Simulation summary

Within DFT (r2SCAN), the (010) facet of Li2Ta3N5 (No. 12) is found to have a DFT-r2SCAN adsorption energy of atomic fluorine of -2.171 eV.
Within DFT (r2SCAN), the (102) facet of MnCoAl2 (No. 123) is found to have a DFT-r2SCAN adsorption energy of atomic fluorine of -1.604 eV.
Within DFT (r2SCAN), the (201) facet of Zr2Ni2Ag (No. 127) is found to have a DFT-r2SCAN adsorption energy of atomic fluorine of -2.561 eV.
Within DFT (r2SCAN), α-hafnium is found to have a DFT-r2SCAN adsorption energy of atomic fluorine of -3.033 eV.
Within DFT (r2SCAN), Hf3Zr2Ge3 (No. 63) (slab: large) (remark: −3.33 eV and −3.32 eV on other faces) is found to have a DFT-r2SCAN adsorption energy of atomic fluorine of -3.092 eV.
Within DFT (r2SCAN), the (191) facet of Nb5Ga13 (No. 65) is found to have a DFT-r2SCAN adsorption energy of atomic fluorine of -1.673 eV.
Within DFT (r2SCAN), the (110) facet of Sr2RuNbO6 (No. 14) (slab: large) is found to have a DFT-r2SCAN adsorption energy of atomic fluorine of -1.704 eV.
The (011) facet of Zr6O2N (No. 58) was studied in DFT (r2SCAN), where its DFT-r2SCAN adsorption energy of atomic fluorine equals -2.805 eV.
The (11-20) facet of Ti5Co6Cu (No. 164) (slab: large) was studied in DFT (r2SCAN), where its DFT-r2SCAN adsorption energy of atomic fluorine equals -2.396 eV.
The (100) facet of Mg9Cu4 (No. 139) was studied in DFT (r2SCAN), where its DFT-r2SCAN adsorption energy of atomic fluorine equals -2.302 eV.
Within DFT (r2SCAN), the (0001) facet of Cu2Au (No. 164) (slab: large) is found to have a DFT-r2SCAN adsorption energy of atomic fluorine of -0.75 eV.
The (001) facet of MnFe4B2P (No. 140) was studied in DFT (r2SCAN), where its DFT-r2SCAN adsorption energy of atomic fluorine equals -0.644 eV.
The (01-12) facet of Cr7Tc (No. 166) was studied in DFT (r2SCAN), where its DFT-r2SCAN adsorption energy of atomic fluorine equals -1.782 eV.
Within DFT (r2SCAN), the (111) facet of Hf2GeSb3 (No. 115) (slab: large) is found to have a DFT-r2SCAN adsorption energy of atomic fluorine of -2.06 eV.
Within DFT (r2SCAN), the (110) facet of Fe8Al (No. 139) is found to have a DFT-r2SCAN adsorption energy of atomic fluorine of -1.438 eV.
Within DFT (r2SCAN), the (0001) surface of ZrTa2AlC2 (P63/mmc) (slab: large) is found to have a DFT-r2SCAN adsorption energy of atomic fluorine of -2.46 eV.
Within DFT (r2SCAN), the (210) facet of Cr3Si-type Ti3Pt is found to have a DFT-r2SCAN adsorption energy of atomic fluorine of -3.09 eV.
The (0001) surface of HfTiZnN (P63mc) (slab: large) was studied in DFT (r2SCAN), where its DFT-r2SCAN adsorption energy of atomic fluorine equals -2.816 eV.
The (123) facet of MnCo5Ga6 (No. 71) was studied in DFT (r2SCAN), where its DFT-r2SCAN adsorption energy of atomic fluorine equals -0.74 eV.
Within DFT (r2SCAN), Cu3Ga (P63/mmc) is found to have a DFT-r2SCAN adsorption energy of atomic fluorine of -0.383 eV.
The (101) facet of ZrCoSi (No. 62) was studied in DFT (r2SCAN), where its DFT-r2SCAN adsorption energy of atomic fluorine equals -2.29 eV.
Within DFT (r2SCAN), the (101) facet of ScFeSi (No. 62) is found to have a DFT-r2SCAN adsorption energy of atomic fluorine of -2.531 eV.
The (110) facet of Heusler Fe2CrAl was studied in DFT (r2SCAN), where its DFT-r2SCAN adsorption energy of atomic fluorine equals -1.254 eV.
The (10-11) facet of MgAl2Si2 (No. 164) (slab: large) was studied in DFT (r2SCAN), where its DFT-r2SCAN adsorption energy of atomic fluorine equals -1.88 eV.